amorphous SiO2 with 4.1 OH per nm², band of the antisymmetric Si-C stretch of CH3 bonded to Si (mixed with the skeletal bend at Si bonded to two C and two O; rock of CH3 bonded to Si; one mode per cell) at the reacting site after the step O-H* + SiMe3(OMe) → O-SiMe2(OMe)* + CH4, 1.5 nm² cell | rev-vdW-DF2 (remark: such values missed their lab check in r2SCAN+rVV10; one small patch, and a learned potential made the glass; the product may have lower forms) | harmonic wavenumber 803 cm-1